Calculated properties

- amorphous SiO₂ surface at a coverage of 4.1 OH per nm², C atom (in C3H9OSi; bonded to 2 H, O and C) of the adsorbed product of the step O-H* + SiHMe(OEt)2 → O-SiHMe(OEt)* + EtOH, coverage 0.69 per nm²: r2SCAN ΔSCF on r2SCAN+rVV10 geometries (remark: its lab check passed, but had no case like this; one small patch, and a learned potential made the glass; the surface is metastable, as it has a lower form; the product may have lower forms) core-level C 1s binding energy (from the vacuum level of the adsorbate-free surface, calibrated to one measured line) 292.14 eV